Computed values

Formula  Symmetry  System  Functional  Remark  Result
underdense amorphous InGaZnO4 of density 4.75 g/cm³  -  O atom (neighbours Zn at 1.87 Å (which has 3 O), In at 2.09 Å (5 O), In at 2.10 Å (5 O)), pristine, quenched model 4  DFT (r2SCAN)  not checked against measurements; a learned potential made the glass  initial-state O 1s binding-energy shift (relative to its element's mean in the defect-free film) 0.09 eV
HfO2 glass  -  one Ne atom, most favorable site in one cell, center to nearest glass atom 2.29 Å before insertion, shortest contact after insertion 2.43 Å for Ne–O  r2SCAN+rVV10  not checked against measurements; a learned potential made the glass  solution energy (from the free gas, negative if bound) 0.31 eV; zero-point correction to the solution energy 0.03 eV
Ru(0001) (clean surface)  -  reaction [C4H9S]* + Ru(EtCp)(dmpd) → dmpd* + [C4H9S]Ru(EtCp) (Ru(EtCp)(dmpd) = (2,4-dimethylpentadienyl)(ethylcyclopentadienyl)ruthenium) at a full inhibitor layer of butanethiol (bound by BuSH → C4H9S* + ½ H2; 5.7 per nm²), 1.57 nm² supercell, gas pressure 10 Pa  transition-state theory on optB88-vdW//r2SCAN+rVV10  not checked against measurements; from a constrained structure, not a true saddle; with estimated vibrations  log10 of the rate constant of the reaction from the adsorbed state in s⁻¹ (250 °C) -54.9
dehydrated amorphous SiO2 surface exposing strained silicon atoms and bearing 1.4 free OH groups per square nanometer  -  C atom (bonded to O and 2 C; one of 2 alike) of intact adsorbed acetylacetone (enol), surface coverage 0.69 nm⁻²  PBEsol ΔSCF on r2SCAN+rVV10 geometries  not checked against measurements; one small patch, and a learned potential made the glass; the surface is metastable, as it has a lower form; at best metastable, as a reacted form is lower; less sure, as electrons probably drifted into a level that the hole pulls down  core-level C 1s binding-energy shift (relative to C bonded to O and 2 C in gaseous Hacac, 1.25, 1.43 and 1.50 Å from its heavy neighbours) 0.88 eV
Pca2_1 Hf0.5Zr0.5O2 (001) slab in vacuum (6 cation layers)  -  polar axis c, Hf and Zr in alternate planes, with 1 × (O replaced by NH) on each face per 26 Å² cell, faces named by its polarization as cut  LDA on r2SCAN+rVV10 geometries  not checked against measurements; the film left that phase as it relaxed, and what it became depends on the search; sensitive to the arrangement of H  vacuum level at the polarization's positive face minus that at its negative face 0.31 eV
an isolated pair of neutral Cd and Te atoms  -  lowest electronic state found, relative to the separate atoms  scalar-relativistic r2SCAN  not checked against measurements  interaction energy (0.8 Å apart) 705.4 eV; interaction energy (0.9 Å apart) 450.9 eV; interaction energy (1 Å apart) 286.7 eV; interaction energy (1.1 Å apart) 181.8 eV; interaction energy (1.2 Å apart) 115.9 eV; interaction energy (1.3 Å apart) 74.46 eV
hexagonal La2O3  P-3m1  N on O's site next to a vacancy of La, charge +2, on the O site with 4 La at 2.37 to 2.45 Å, atom: N with 2 O at 1.26 to 1.28 Å and 1 La at 3.19 Å, part of the defect  DFT (r2SCAN)  -  Bader charge of N (ground state) 0.57 e
reaction SiFBrI2(g) + e⁻ → SiFBrI⁻(g) + I(g)  -  -  PBE0-D3(BJ)//ωB97X-D3(BJ)  not checked against measurements  thermochemical threshold energy at 0 K 0.08 eV